Hf2Pd3Pt in P4mm by DFT-r2SCAN → atomic volume 16.9 Å^3/atom
Na4MgU3N8 in #166 by r²SCAN + SOC → r2SCAN band gap with spin-orbit coupling 1.00 eV
Pd2MnIn in P4/mmm by DFT-r2SCAN → Pd 4d partial density of states at the Fermi level per eV per Pd atom 0.20, Mn 3d partial density of states at the Fermi level per eV per Mn atom 0.20, In 5s partial density of states at the Fermi level per eV per In atom 0.085, In 5p partial density of states at the Fermi level per eV per In atom 0.39
Ca2Pt4Sn3Sb in #115 by DFT-r2SCAN → Drude plasma frequency 4.57 eV, square root of the mean-square Fermi velocity 6.74 ×10⁵ m/s, ρλ 16.6 ×10⁻¹⁶ Ω m², smallest intraband plasma frequency 2.26 eV, Drude plasma energy (maximum over directions) 5.36 eV, product of bulk resistivity and mean free path (ρ_0λ) along the optimal axis 11.9 ×10⁻¹⁶ Ω m²
Ca4In3Ge4 in C2/m by DFT-r2SCAN → elastic modulus c46 3.4 GPa
Y3MgCo8 in #160 by DFT-r2SCAN → atomic volume 15.0 Å^3/atom
Ca2Pd3Ga5 in Ibam by DFT-r2SCAN → calculated electronic band gap 0.00 eV
Ca2FeN2 in C2/m by DFT-r2SCAN → elastic modulus c44 31.8 GPa, elastic modulus c55 43.9 GPa, elastic modulus c66 40.9 GPa, elastic modulus c15 15.1 GPa, elastic modulus c25 -6.5 GPa, elastic modulus c35 23.7 GPa
Tl3Cr2Cl9 in #194 by r²SCAN+U+rVV10 → d_NN(Cr–Cl) 2.29 Å, d_NN(Tl–Cl) 3.25 Å
Ag3PuCl6 in #148 by r²SCAN+rVV10 → total magnetic moment per atom 0.50 Bohr magnetons per atom
FeSnF6 in #2 by DFT-HSE06 → calculated smallest direct band-gap energy E_g,dir 2.51 eV, calculated energy gap including spin-orbit interaction 2.51 eV
Cm2Ti2O5S2 in I4/mmm by DFT-r2SCAN → total moment μ_tot 0.00 μB per formula unit